Computed values

With DFT-PBEsol, we obtain for the (001) surface of beta-tin Si [I41/amd] (4.6 Å film) (remark: doubtful) a density of states within about 0.2 eV of the Fermi energy of 0.423 states/eV per atom.
With DFT-PBE, we obtain for the (100) surface of TiFeB2 [Pmn21] (4.5 Å film) (remark: not the ground state) a density of states within about 0.2 eV of the Fermi energy of 0.663 states/eV per atom, a spin polarization near the Fermi level of 11.52 % and a maximum site-projected spin moment of 1.514 μB.
Calculations on a slab model of the (10-10) surface of CrPdSb2 (~7 Å thick, outermost Sb replaced by As) with AM05 yield a density of states within about 0.2 eV of the Fermi energy of 0.602 states/eV per atom, a spin polarization near the Fermi level of 13.28 % and a maximum site-projected spin moment of 3.204 μB.
Calculations on orthorhombic ordered Hf0.5Ti0.5Ge (010) [Amm2, No. 38] (5.7 Å thick film) with DFT (LDA) yield a density of states within about 0.2 eV of the Fermi energy of 0.875 states/eV per atom.
Calculations on a slab model of the (101) surface of titanium hydride (~8 Å thick, outermost H replaced by O) with LDA (VWN) (remark: doubtful) yield a density of states within about 0.2 eV of the Fermi energy of 0.338 states/eV per atom.
Calculations on tetragonal Ta2HfC3 [I4/mmm, No. 139] with DFT-PBE yield a density of states within about 0.2 eV of the Fermi energy of 0.281 states/eV per atom.
Calculations on orthorhombic cerium monosilicide [Pnma, No. 62] with DFT-PBEsol yield a density of states within about 0.2 eV of the Fermi energy of 2.780 states/eV per atom, a spin polarization near the Fermi level of 43.54 % and a maximum site-projected spin moment of 0.440 μB.
Calculations on orthorhombic MoTiN [Imma, No. 74] with optB88-vdW yield a density of states within about 0.2 eV of the Fermi energy of 0.613 states/eV per atom.
Calculations on orthorhombic Pd2CoTi3Ge3 (110) [Amm2, No. 38] (3.5 Å thick film) with DFT-PBE yield a density of states within about 0.2 eV of the Fermi energy of 0.929 states/eV per atom.
With DFT-PBE, we obtain for the (11-20) surface of Ag3In [P-6m2] (7.7 Å film) (remark: doubtful) a density of states within about 0.2 eV of the Fermi energy of 0.304 states/eV per atom.
Calculations on the (001) surface of NiB [Cmcm] (7.4 Å film) with DFT (LDA) yield a density of states within about 0.2 eV of the Fermi energy of 0.331 states/eV per atom.
With DFT-PBEsol, we obtain for Heusler AlRu2Ti (110) (17.0 Å thick film) a density of states within about 0.2 eV of the Fermi energy of 0.754 states/eV per atom.